DFT results

crystal & method & remark & thermochemical threshold energy at 0 K [eV] \\
\hline
gas-phase dissociative electron attachment e⁻ + RhMe3 → RhMe2 + CH3⁻ & ωB97M-V//ωB97X-D3(BJ) & not checked against measurements & 2.33 \\
the gas-phase dissociative electron attachment e⁻ + ZnH(tBu) → ZnH⁻ + tBu & ωB97M-V//ωB97X-D3(BJ) & not checked against measurements & 1.69 \\
gas-phase dissociative electron attachment e⁻ + BCl2(NHMe) → BCl(NHMe) + Cl⁻ & PBE0-D3(BJ)//ωB97X-D3(BJ) & not checked against measurements & 1.59 \\
the gas-phase dissociative ionization e⁻ + Zr(NHMe)(OMe)3 → Zr(OMe)3 + NHMe⁺ (rearranged) + 2 e⁻ & PBE0-D3(BJ)//ωB97X-D3(BJ) & not checked against measurements & 9.82 \\